G0W0+BSE run on N3Cl in Cmc2_1 finished: E_B of the lowest-lying direct exciton = 3.810 eV, optical gap (lowest bright exciton) = 3.974 eV
SCAN run on sulvanite-type Cu3VTe4 in P-43m (remark: doubtful: it includes the strain energy of another functional's geometry) finished: formation energy = -0.29 eV/atom